DFT results

Calculations on CuIn5S8 (P-42m, tetragonal) with r2SCAN shifted to the HSE06 gap yield a n(0) of 2.44, a high-frequency relative permittivity of 5.96, a real part of the complex refractive index at 589 nm of 2.60, a birefringence Δn at long wavelengths of 0.084, a double refraction for 589 nm light of 0.172 and a direct absorption onset at α = 1 μm⁻¹ of 1.59 eV.
With r2SCAN, we obtain for Fr2SbF8 (C2/m, monoclinic) an atomic volume of 24.8 Å³/atom.
Calculations on La2MgWO6 (P-1, triclinic) with r2SCAN+U yield an E_form of -3.17 eV per atom.
With r2SCAN, we obtain for Ca2CoCu3Ge4 (P-4m2) an E_form of -0.36 eV per atom.